Calculated properties

- Rb2In2As2O(0 1 0) slab (C2/m, No. 12), 10.7 Å thick: HSE γ_surf 0.49 J/m2
- BeZnS2(0 1 0) slab (Pmn21, No. 31), 21.7 Å thick: HSE12s (remark: doubtful: it includes the strain energy of another functional's geometry) γ_surf 0.56 J/m2
- K4CdBi2(11-20) slab (R-3m, No. 166), 9.1 Å thick: HSE γ_surf 0.24 J/m2
- RhNiCu2(1 0 0) slab (I-4m2, No. 119), 5.5 Å thick: DFT-LDA (remark: doubtful: it includes the strain energy of another functional's geometry) γ_surf 2.68 J/m2
- L12 TiRh3(1 1 1) slab, 6.6 Å thick: MS-PBEl (remark: doubtful: it includes the strain energy of another functional's geometry) γ_surf 2.43 J/m2
- scheelite-type KTcO4(0 0 1) slab, 6.3 Å thick: GGA-PBEsol γ_surf 0.15 J/m2
- La8AgCu2(1 1 0) slab (C2/m, No. 12), 5.0 Å thick: GGA-PBEsol γ_surf 0.89 J/m2
- Ta3W5 (P4/mmm), (110) surface, 9.0 Å film: r²SCAN γ_surf 3.23 J/m2